formula & space group & method & calculated difference between the minimum direct gap and the fundamental gap with the optimally tuned hybrid functional [eV] \\
\hline
Y6WO12 & R-3, no. 148 & an optimally tuned hybrid (PBE-based, with a spin-orbit correction) & 0.06 \\